Simulation summary

Formula	System	Functional	Remark	Energy of the highest occupied state measured from the wurtzite film's, with the anions as the common reference [eV]	Conduction band minimum relative to that of the wurtzite film, aligned at the anions [eV]
layered-hexagonal AlN with zero layer buckling imposed	clamped to the wurtzite phase's (0001) plane at +1% biaxial strain	HSE06 on r2SCAN+rVV10 geometries	not checked against measurements	1.37	0.93
planar-constrained hexagonal h-GaN with 8.33% of the cations replaced by Y	clamped to the wurtzite phase's (0001) plane at +2% biaxial strain, one quasi-random Ga44Y4N48 cell	HSE06 on r2SCAN+rVV10 geometries	not checked against measurements	0.40	0.26
planar-constrained hexagonal h-AlN with 16.7% of the cations replaced by Gd	clamped to the wurtzite phase's (0001) plane at -3% biaxial strain, one quasi-random Al40Gd8N48 cell	HSE06 on r2SCAN+rVV10 geometries	not checked against measurements; 4f levels left out	0.73	-1.160
layered hexagonal (held flat) ZnO	clamped to the wurtzite phase's (0001) plane at -1% biaxial strain	HSE06 on r2SCAN+rVV10 geometries	not checked against measurements	0.26	0.56
planar-constrained hexagonal h-AlN with 8.33% of the cations replaced by Sc	clamped to the wurtzite phase's (0001) plane at +2% biaxial strain, one quasi-random Al44Sc4N48 cell	HSE06 on r2SCAN+rVV10 geometries	not checked against measurements	1.22	0.07
planar-constrained hexagonal h-AlN with 8.33% of the cations replaced by Gd	clamped to the wurtzite phase's (0001) plane at -2% biaxial strain, one quasi-random Al44Gd4N48 cell	HSE06 on r2SCAN+rVV10 geometries	not checked against measurements; 4f levels left out	0.98	-0.17